Calculated properties

With ωB97M-V/C-PCM//B3LYP-D4, we obtain for the H3PO4 etching step in water breaking the Si-O bond of SiF-O at a corner of the otherwise H-capped prism Si6O9, on the edge between its two triangles, a cluster model of SiO2 (3 further explicit waters, etchant at 1 mol/L, associative path) (remark: this method missed its lab check; the vibrations don't confirm a saddle) an overall free-energy barrier ΔG‡ (25 °C, largest climb from the reactants or any earlier minimum) of 70.2 kJ mol⁻¹ and a log10 of the per-bond transition state theory rate in s⁻¹ at 25 °C in 1 M etchant of 0.5.

Calculations on the removal of one surface atom as NH3(g) on rearranged clean β-Si3N4(0001) + 9.3 H(ads) per nm² (1.50 nm² cell) with r2SCAN+rVV10 (remark: not checked against measurements; a rebuilt layer, which a real surface needn't reach; an upper bound) yield an energy of removal at the most favourable site found, using surface ligands where any are needed of 5.45 eV.

Calculations on Cu on Si's site in 3C-SiC (F-43m) (net spin 2 μB at charge +1 and 3 μB at charge 0) with HSE (remark: the spin is unsure; such barriers missed their lab check, and real ones can be far lower) yield a classical thermal barrier for hole capture from the 1D configuration-coordinate model, starting charge state 0 of 0.00 eV and a hole capture barrier from Marcus theory (initial charge state 0) of 0.00 eV.

Calculations on a Ru atom occupying an Al lattice site in alpha-Al2O3 (R-3c) (charge 0, spin 1/2, about C3 symmetry, nucleus: O with 4 Al at 1.84 to 1.99 Å, 4.38 Å from the atom with the most spin, mean of 3 alike) with HSE yield a ¹⁷O hyperfine coupling (A_xx + A_yy + A_zz)/3 of -1.31 MHz, a ¹⁷O anisotropic hfi parameter (A∥ − a)/2 of -0.36 MHz, a quadrupolar coupling constant χ of oxygen-17 of 2.25 MHz, a η of 0.32, a spin-up minus spin-down electron count in the atom's Voronoi cell of 0.001 electrons and a p-orbital spin population in the atom's PAW sphere of 0.001 electrons.

Calculations on WBr5(g) + 5/2 HCOOH(g) → W(s) + 5/2 CO2(g) + 5 HBr(g) with optB88-vdW//rev-vdW-DF2 (remark: this method missed its lab check, putting depositions too far uphill) yield an electronic contribution to the reaction energy of 1.22 eV, a Gibbs reaction energy at 200 °C, all gases at 1 bar each of -1.68 eV, a Gibbs reaction energy at 300 °C, all gases at 1 bar each of -2.18 eV and a Gibbs reaction energy at 400 °C, all gases at 1 bar each of -2.67 eV.

Calculations on a Fe atom occupying an Y lattice site in C-type Y2O3 (charge +1, spin 2, on the Y site with 6 O at a mean 2.28 Å, about Ci symmetry, nucleus: Y with 6 O at 2.23 to 2.43 Å, 3.47 Å from the atom with the most spin, mean of 2 alike) with PBEsol on HSE06 geometries yield a spin-up minus spin-down electron count in the atom's Voronoi cell of 0.004 electrons.

With r²SCAN, we obtain for an O atom (bonded to 3 In and 1 Zn; 3.05 Å from the defect) at an O vacancy holding one H (charge +1; as H on metal; the missing O was bonded to 2 In and 2 Zn; nearest metals Zn at 1.9 Å, In at 2.1 Å, Zn at 2.6 Å, In at 3.0 Å and In at 3.6 Å) in amorphous In-Zn oxide (In:Zn = 1:1) (remark: such values missed their lab check; a learned potential made the glass; the sign means little, as η is near 1) a C_Q(¹⁷O) of 3.65 MHz and a quadrupole asymmetry parameter η of 0.95.

Calculations on the aqueous oxidation of the Si-P bond of SiH2(OH)-PH2 (a cluster model of phosphorus-doped silicon) by peracetic acid with HF (3 further explicit waters, etchant at 1 mol/L, its parts already together, a second alternative to the lowest path found, multistep oxidation) with ωB97M-V/C-PCM//B3LYP-D4 (remark: this method missed its lab check; the vibrations don't confirm a saddle) yield an overall free-energy barrier ΔG‡ (25 °C, largest climb from the reactants or any earlier minimum) of 98.8 kJ mol⁻¹.

With rev-vdW-DF2, we obtain for Al(CH3)2 on γ-TiAl(110), Al-terminated, precovered with F (17.5 nm⁻²) (1.37 nm² cell) (remark: the surface itself rearranges; the layer has a lower arrangement that the search missed; the search may have missed a lower arrangement of the layer; may include a further rebuilding of the surface) a net atoms-in-molecules (AIM) charge of the adsorbate of 0.94 e, an adsorbate-induced work function change of -0.13 eV and a top harmonic vibrational frequency of the adsorbed species of 3008 cm⁻¹.

With LAK on r2SCAN geometries, we obtain for an O atom (bonded to 1 In and 2 Ga; 3.34 Å from the defect) (the higher in coupling of 2 such) at an O vacancy (charge 0; the missing O was bonded to 3 In and 1 Ga; nearest metals In at 1.7 Å, Ga at 2.1 Å, In at 2.3 Å, In at 2.4 Å and Ga at 3.0 Å) in amorphous In-Ga oxide (In:Ga = 1:2) (remark: such values missed their lab check; a learned potential made the glass) a C_Q(¹⁷O) of -2.46 MHz.

With LAK ΔSCF on r2SCAN geometries, we obtain for an In atom (neighbours O at 2.11, 2.12, 2.13 and 2.25 Å; H at 1.82 Å; nearest metal Zn at 3.19 Å; 1.82 Å from the defect) at an O vacancy holding one H (charge +1; as H on metal; the missing O was bonded to 4 In; nearest metals In at 1.9 Å, In at 2.4 Å, In at 2.4 Å, In at 2.8 Å and Zn at 3.5 Å) in In-Zn-O in the amorphous phase (In:Zn at. ratio 2:1) (remark: not checked against measurements; a learned potential made the glass; without the cell's charged background, about 0.2 eV higher per unit of positive charge) an In 3d chemical shift in binding energy, referenced to the average of all In sites in the defect-free film of -0.05 eV.

With r2SCAN+rVV10, we obtain for the reaction N(g) → N(surface) on initially unpassivated rhodium (111) surface with nitrogen adsorbed to an areal density of 16.1 atoms/nm² (0.75 nm² cell) (remark: this method missed its lab check; a rebuilt layer, which a real surface needn't reach; r2SCAN+rVV10's magnetism here may be an artefact) an average ΔE of reaction over the coverage range from zero to the present coverage of -4.44 eV.